In₇PdY₈O₂₄ [P-1, no. 2] was studied in r2SCANh, where its E_form equals -2.7 eV atom⁻¹.